We ran r2SCAN on Ti2AlC MAX phase (+2% biaxial strain in (0001), no Poisson relaxation) and found that its density of states within about 0.2 eV of the Fermi level is 0.319 states/eV per atom, its energy relative to the unstrained cell is 12.88 meV/atom and its mean in-plane stress, positive in tension is 7.146 GPa. We ran PBE on rhombohedral HfVWC2 [R3m] and found that its density of states within about 0.2 eV of the Fermi level is 0.323 states/eV per atom.